Calculated properties

We ran r2SCAN on r2SCAN+rVV10 geometries on a surface Ti atom (bonded to 5 N, and to N of the adsorbate; 0.1 Å below the adsorbate-free surface's top heavy atom) beside intact adsorbed NEt3 on clean (100) surface of TiN (0.86 nm⁻² coverage) and found that its ground-state q_Bader(Ti) is 1.85 e and its final-state Bader charge of Ti, including the core-hole charge is 1.47 e.

We ran r2SCAN on r2SCAN+rVV10 geometries on a surface Ti atom (bonded to 8 Si, and to O of the adsorbate; level with the adsorbate-free surface's top heavy atom) beside intact adsorbed MeOH on bare C54-phase TiSi₂(001) (0.64 nm⁻² coverage) (remark: the thin slab distorts; the surface is metastable, as it has a lower form) and found that its ground-state q_Bader(Ti) is 1.33 e and its final-state Bader charge of Ti, including the core-hole charge is 0.93 e.